Simulation summary

We ran SevenNet-0 (machine-learned potential) on NbAl₁₂ (space group Im3̄, no. 204) and found that its ΔHf is -0.1 eV per atom. We ran PET-OMat-S (machine-learned potential) on YFe2B2 (space group I4/mmm) and found that its ΔHf is -0.4 eV per atom. We ran r2SCAN+rVV10 on Si₃C₂Ge (space group Cm, no. 8) (remark: doubtful: it includes the strain energy of another functional's geometry) and found that its ΔHf is 0.1 eV per atom. When Sr₂HgH₆ (space group I4/mmm, no. 139) is calculated with DFT (LDA), the ΔHf is -0.6 eV per atom. When CrMoO6 (space group P4/n) is calculated with DFT-PBEsol, the ΔHf is -1.8 eV per atom. When Hf₆TaC₄N₃ (space group R3m, no. 160) is calculated with DFT-r2SCAN, the ΔHf is -1.4 eV per atom. We ran DFT-r2SCAN on Hf₂Si₃CGe₄ (space group R3m, no. 160) (remark: doubtful: it includes the strain energy of another functional's geometry) and found that its ΔHf is 0.3 eV per atom. When MoPb2 (space group P6222) is calculated with DFT-PBEsol, the ΔHf is 0.7 eV per atom. We ran DFT-PBEsol on Mg₂CdZn₅O₈ (space group R3m, no. 160) (remark: doubtful: it includes the strain energy of another functional's geometry) and found that its ΔHf is -1.7 eV per atom. We ran DFT (LDA) on Ag₇CuNi₄Sn₄ (space group Pm, no. 6) (remark: doubtful: it includes the strain energy of another functional's geometry) and found that its ΔHf is 0.1 eV per atom. We ran DFT-PBEsol on Li4Rh2MgPb (space group R3m) and found that its ΔHf is -0.2 eV per atom. When Mo₂S₃Se (space group Pm, no. 6) is calculated with PET-MAD-S 1.6 (machine-learned potential) (remark: doubtful: it includes the strain energy of another functional's geometry), the ΔHf is -0.9 eV per atom. When InSbSe₂Te (space group R3m, no. 160) is calculated with DFT (LDA), the ΔHf is -0.3 eV per atom. When WMoSi₄ (space group P2, no. 3) is calculated with AM05, the ΔHf is -0.5 eV per atom. We ran DFT-PBE on HfWC₂ (space group P3m1, no. 156) and found that its ΔHf is 0.0 eV per atom. When Mg₂Cd₄S₅Se (space group P3m1, no. 156) is calculated with PET-OMat-S (machine-learned potential), the ΔHf is -0.9 eV per atom. When V₃PdHg₈ (space group P4/mmm, no. 123) is calculated with optB86b-vdW (remark: doubtful: it includes the strain energy of another functional's geometry), the ΔHf is 0.3 eV per atom. We ran PET-OMat-S (machine-learned potential) on MgGeN2 (space group P-6m2) and found that its ΔHf is -0.2 eV per atom. When Li₃LaPBi (space group P3m1, no. 156) is calculated with DFT-PBE, the ΔHf is -0.9 eV per atom. When InTe (space group C2/m) is calculated with MACE-MPA-0+D3(BJ) (machine-learned potential), the ΔHf is -0.3 eV per atom. When InTe (I4/mcm) is measured, the formation enthalpy is -17.2 kcal/mol (298 K). We ran DFT (LDA) on Pt₃NiAl₄ (space group R3, no. 146) (remark: doubtful: it includes the strain energy of another functional's geometry) and found that its ΔHf is -1.0 eV per atom. We ran MACE-MPA-0 (machine-learned potential) on PtIr3 (space group P2/m) and found that its ΔHf is 0.3 eV per atom. We ran WC on AuIn₂Sb₂ (space group P1̄, no. 2) (remark: doubtful: it includes the strain energy of another functional's geometry) and found that its ΔHf is 0.0 eV per atom. We ran DFT-PBEsol on AgIn₃O₂ (space group R3̄m, no. 166) and found that its ΔHf is -0.3 eV per atom.